Compound & Symmetry & Case & Functional & Percentage contribution of four-phonon processes to the scattering of heat-carrying phonons & off-diagonal contribution to lattice thermal conductivity in percent \\
\hline
Ca2VO3(AsO4) & Cm, no. 8 & for T = 300 K & r2SCAN meta-GGA & 10 & 10 \\